First-principles data

compound & symmetry & method & average electron effective mass [m_e] \\
\hline
ordered Al$_{0.25}$In$_{0.75}$P & P$\bar{4}$3m & DFT-r2SCAN & 0.14 \\